Within optB86b-vdW, In3Bi3S2Se2Te5 (space group Cm) (remark: doubtful: it includes the strain energy of another functional's geometry) is found to have an energy of mixing ΔE_mix (reference states: Bi6S2Se2Te5 and In6S2Se2Te5, both in space group C2/m) of 10.96 meV per atom.